Calculated properties

CsCuF3 (P4/mbm, no. 127) was studied in PBEsol+D3 (remark: doubtful: it includes the strain energy of another functional's geometry), where its E_f equals -2.06 eV/atom.